VMoF6 in C2/m by PET-OMat corrected by r2SCAN, by classical dynamics => mean linear thermal expansion from 300 to 800 K 19.0 10⁻⁶/K